Calculated properties

* layered hexagonal (held flat) AlN with Zn on 8.33% of the cation sites and Ge on 8.33% of the cation sites, stress-free, one quasi-random Al40Zn4Ge4N48 cell: r2SCAN meta-GGA (remark: not checked against measurements) relative energy with respect to the wurtzite phase 279.2 meV per formula unit